Simulation summary

HfAl₂O₅ with an amorphous structure, reaction Hf-O + H2 → Hf-H + H-O of one molecule with one Hf-O bond, at one 2.07 Å bond picked for a low product, with the attacked Hf bonded to 7 O, and the leaving O to 2 Al and 1 Hf at angles of 103° and 104° to the bond, with the molecule beside it, before it reacts | r²SCAN+rVV10 (remark: a learned potential made the glass) | Hf–O distance for the scissile bond (attacked to departing atom) 2.07 Å | interatomic distance from the attacked Hf center to the attacking H of the reacting molecule 2.88 Å | H···H distance (attacking atom of the molecule to transferred atom) 0.74 Å | distance between the leaving O and the transferred H 2.22 Å